Computed values

transition-state theory on rev-vdW-DF2//r2SCAN+rVV10 gives the reaction MoO2Br2 → MoO2Br* + Br* at a full inhibitor layer of acetic acid (bound by AcOH → C2H3O* + O* + ½ H2; 3.9 per nm²), less one molecule per cell, on bare Mo(110) (1.54 nm² cell, gas at 10 Pa) (remark: not checked against measurements; an unconfirmed saddle; the product can fall back, so it assumes a further step that takes 1 s; with estimated vibrations) a log10 of the net rate per site in s⁻¹, ignoring competing reactions (250 °C) of 2.6, a log10 of the net rate per site in s⁻¹, ignoring competing reactions (400 °C) of 2.0 and a log10 of the net rate per site in s⁻¹, ignoring competing reactions (550 °C) of 1.7.
r2SCAN+rVV10 on rev-vdW-DF2 geometries predicts that an ordered monolayer of the sulfonic acid C12H26O3S (R-SO3H → RSO3* + ½ H2, R = dodecyl) on bare Cu(100) (5.26 molecules per nm², 2 per cell) (remark: not checked against measurements) has a reaction energy per molecule (from the uncoated surface and the gas, negative if favourable) of -2.47 eV and a work function of the uncoated surface of 4.66 eV.
r2SCAN gives the 11 non-hydroxyl O atoms (those within 4 Å of the defect) at interstitial H (charge -1; as a hydroxyl; nearest metals Ga at 2.5 Å, Ga at 2.6 Å, Ga at 2.6 Å, Ga at 2.6 Å and In at 2.6 Å) in amorphous In-Ga-Zn-O (In:Ga:Zn = 1:2:1) (remark: not checked against measurements; a learned potential made the glass; metals trap two of the electrons, and in HSE06 such forms are almost never as stable as charge +1; without the cell's charged background, about 0.2 eV higher per unit of positive charge) a mean initial-state O 1s binding-energy shift (relative to the same atoms without the defect) of -0.08 eV.
r2SCAN+rVV10 predicts that a surface O atom (bonded to Ir, and to C and Al of the adsorbate; 0.9 Å above the adsorbate-free surface's top heavy atom) beside reacted AlMe2Cl (split into CH3AlCl (on Ir and O) and CH3 (on O)) on p(2×2)-O/Ir(111) (0.25 ML, fcc hollow) (surface coverage 0.98 nm⁻²) (remark: other products may be lower) has a bond length O-Ir of 2.15 Å, a bond length O-C (to the adsorbate) of 1.43 Å and a bond length O-Al (to the adsorbate) of 1.78 Å.
transition-state theory on optB88-vdW//r2SCAN+rVV10 predicts that the reaction [C2H3O2]* + MoCp2H2 → H* + [C2H3O2]MoH(C5H5)2* (MoCp2H2 = bis(cyclopentadienyl)dihydridomolybdenum) at a full inhibitor layer of acetic acid (bound by AcOH → C2H3O2* + ½ H2; 7.4 per nm²) on clean (110) surface of tungsten (1.48 nm² supercell, gas pressure 10 Pa) (remark: not checked against measurements; from a constrained structure, not a true saddle; with estimated vibrations) has a log10 of the rate constant of the reaction from the adsorbed state in s⁻¹ (250 °C) of -73.5.
binary-encounter-Bethe (BEB) theory on Hartree-Fock orbitals with an ωB97M-V threshold predicts that gaseous IrO2I2 (name: diiododioxoiridium) (remark: not checked against measurements; its ionization threshold is unsure; Hartree-Fock's electronic state may differ from DFT's) has a total electron-impact ionization cross section at 70 eV of 15.9 Å², a total electron-impact ionization cross section at 100 eV of 15.3 Å², a total electron-impact ionization cross section at 200 eV of 12.1 Å², a total electron-impact ionization cross section at 500 eV of 7.10 Å² and a total electron-impact ionization cross section at 1000 eV of 4.31 Å².
transition-state theory on r2SCAN+rVV10 gives the reaction O-[C3H9Si]* + Ru(EtCp)2 → O-Ru(EtCp)* + [C3H9Si]EtCp (Ru(EtCp)2 = bis(ethylcyclopentadienyl)ruthenium) at a full inhibitor layer of hexamethyldisilazane (bound by SiMe3(NHSiMe3) + H* → SiC3H9* + SiC3H11N; 0.7 per nm²) on methylated a-SiO2 representing SiOCH, with surface densities of 2.8 nm⁻² for Si-CH3 and 1.4 nm⁻² for OH (1.45 nm² supercell, gas pressure 10 Pa) (remark: not checked against measurements; from a constrained structure, not a true saddle; one patch of a glass that a learned potential made; the slab may have a lower form; with estimated vibrations) a log10 of the prefactor of the reaction from the adsorbed state in s⁻¹ (250 °C) of 13.2 and a log10 of the rate constant of the reaction from the adsorbed state in s⁻¹ (250 °C) of -27.9.
PBE0-D3(BJ) predicts that the gas-phase reaction SiCl4(NMe3) → SiCl4 + NMe3 (remark: a ligand is only loosely held) has a Si-N distance to the leaving ligand in the reactant of 3.374 Å, a total Wiberg-Mayer bond order to the leaving ligand of 0.02, a Bader charge on the leaving ligand in the reactant of 0.01 e and an electronic dissociation energy to unrelaxed fragments of 26 kJ/mol.
transition-state theory on rev-vdW-DF2 with r2SCAN+rVV10's prefactor predicts that one W adatom on a bare (010)-oriented NiSi surface (Pnma cell with its shortest axis along b) (remark: the same calculation in r2SCAN+rVV10 missed its lab check on barriers; the thin slab distorts; the surface is metastable, as it has a lower form) has a rate per path of hopping in the easiest direction (25 °C) of 4.9e-30 s⁻¹, a rate per path of hopping in the easiest direction (100 °C) of 1.4e-21 s⁻¹, a rate per path of hopping in the easiest direction (250 °C) of 6.3e-12 s⁻¹ and a rate per path of hopping in the easiest direction (400 °C) of 1.4e-06 s⁻¹.
r2SCAN+rVV10 gives a surface Ru atom (bonded to 9 Ru, and to Mo of the adsorbate; level with the adsorbate-free surface's top heavy atom) beside the adsorbed product of the step MoCl4* → MoCl3* + Cl* (earlier: MoCl5 dissociates at its bond to Cl) on pristine ruthenium (0001) substrate (surface coverage 0.99 nm⁻²) (remark: the product may have lower forms) a shortest bond length Ru-Ru of 2.60 Å, a longest bond length Ru-Ru of 2.86 Å and a bond length Ru-Mo (to the adsorbate) of 2.18 Å.
r2SCAN+rVV10 predicts that the reaction SnH2* → Sn* + H2(g) (elimination from an adsorbed fragment; the group's H leaves with one of its own H atoms) bridging neighbouring atoms of two dimers in one row (Si and Si) on otherwise passivated Si(001)-(2×1):H surface (2.36 nm² surface cell) has a zero-point correction to the activation barrier of -0.09 eV and a zero-point correction to the reaction energy (to the separated products) of -0.08 eV.
scalar-relativistic ωB97M-V predicts that an isolated La⁰–Ta⁰ atom pair (state: lowest found, energy reference: free atoms) (remark: not checked against measurements; lacks spin-orbit coupling, which matters here) has an interaction energy (1.8 Å apart) of 5.231 eV, an interaction energy (2 Å apart) of -0.195 eV and an interaction energy (2.2 Å apart) of -2.109 eV.
HSE06 (partly with r2SCAN force constants) + T-matrix and Boltzmann transport gives Si-site Mg in β-Si3N4 (P63/m, hexagonal) (charge state -2, free-carrier scattering neglected, defect concentration 1 × 10²⁰ cm⁻³, directionally averaged) (remark: the same calculation in r2SCAN missed its lab check on dopants that give free carriers; the defect's scattering is probably a little low; this method makes the pure crystal's conductivity far too high) a lattice thermal conductivity at 300 K (with only the defect's force-constant change) of 103 W/(m K).
B2GP-PLYP-D3(BJ)//ωB97X-D3(BJ) gives gaseous POF (name: fluorooxophosphorus) (remark: not checked against measurements) a vertical ionization energy of 12.29 eV, an adiabatic ionization energy of 11.96 eV, a vertical electron affinity of 0.45 eV, an adiabatic electron affinity of 0.73 eV and an anion vertical detachment energy of 0.95 eV.
r2SCAN predicts that an O atom (bonded to 1 In and 2 Ga; 2.53 Å from the defect) at an O vacancy holding one H (charge +1; as H on metal; the missing O was bonded to 1 In, 1 Ga and 1 Zn; nearest metals Ga at 2.0 Å, In at 2.1 Å, Zn at 2.7 Å, In at 3.1 Å and Ga at 3.4 Å) in amorphous InGaZnO4 (cooled at 270 K/ps) (remark: such values missed their lab check; a learned potential made the glass; the sign means little, as η is near 1) has a quadrupole coupling C_Q of ¹⁷O of 5.32 MHz and a field-gradient asymmetry η of 0.97.
ωB97M-V//ωB97X-D3(BJ) gives gaseous PF3 (name: phosphorus trifluoride) (remark: not checked against measurements; the ion is at best metastable) an adiabatic electron affinity of -0.36 eV and an anion vertical detachment energy of 2.29 eV.
rev-vdW-DF2 predicts that Ti(HCl)(NH2)Cl2 adsorbed on the N/Ti termination of TiN(100) (remark: this method missed its lab check) has a formation energy (against Ti(s), HCl(g), NH3(g) and H2(g)) of -5.86 eV.
r2SCAN-D4/SMD//B3LYP-D4 with 12 explicit outer waters gives the aqueous equilibrium [Zn(NH3)2(H2O)4]²⁺ ⇌ [Zn(NH3)2(OH)(H2O)2]⁺ + H2O + H⁺ (remark: the same calculation in ωB97M-V/SMD missed its lab check; the method's mean absolute error on like measurements is 2.6 log units) a pKa at 25 °C of 7.6.
transition-state theory on rev-vdW-DF2//r2SCAN+rVV10 gives the reaction O-H* + HfBr4 → O-HfBr3* + HBr (first ligand exchange) on hydroxylated monoclinic HfO2(-111), with 2.3 terminal OH and 2.3 bridging OH per nm² (1.31 nm² cell) (remark: r2SCAN+rVV10 missed its lab check on barriers; a lower path may exist; other bonds change too; the products lie above the transition state) a log10 of the rate constant of crossing the barrier in s⁻¹ (from the adsorbed state, 100 °C) of 4.1, a log10 of the rate constant of crossing the barrier in s⁻¹ (from the adsorbed state, 200 °C) of 5.9, a log10 of the rate constant of crossing the barrier in s⁻¹ (from the adsorbed state, 300 °C) of 7.1 and a log10 of the rate constant of crossing the barrier in s⁻¹ (from the adsorbed state, 400 °C) of 7.9.
B2GP-PLYP-D3(BJ)//ωB97X-D3(BJ) gives IrI(g) + e⁻ → Ir⁻(g) + I(g) (remark: not checked against measurements) a thermochemical threshold energy at 0 K of 1.11 eV.
r2SCAN-D4//PBE0-D3(BJ) predicts that the gas-phase reaction HfI4 → HfI3 + I (remark: not checked against measurements) has a bond dissociation enthalpy at 298 K of 349.9 kJ/mol.
LAK on r2SCAN geometries gives an In atom (bonded to 6 O at 2.07 to 2.39 Å) in amorphous In-Zn mixed oxide with a molar In-to-Zn ratio of 1:1 (defect-free, melt-quenched sample 4) (remark: such values missed their lab check, which had only other elements; a learned potential made the glass) a quadrupole coupling C_Q of ¹¹⁵In of -256 MHz.
r2SCAN+rVV10 predicts that Gd,F-codoped monoclinic ZrO2 (P21/c) with Gd on 12.5% of cation sites and F on 6.25% of anion sites (unstressed, disorder represented by a single Zr28Gd4O60F4 quasirandom cell) has a mean static permittivity (at fixed strain) of 18.9, a lowest principal static permittivity (at fixed strain) of 16.0, a middle principal static permittivity (at fixed strain) of 20.0 and a highest principal static permittivity (at fixed strain) of 20.8.
PBEsol predicts that rhombohedral LaNi2Si (R-3m, rhombohedral) (remark: not checked against measurements) has a Fermi surface area summed over both spins of 28.3 Å⁻², a mean Fermi velocity of 5.49 ×10⁵ m/s and a density of states at the Fermi level of 0.675 states/(eV atom).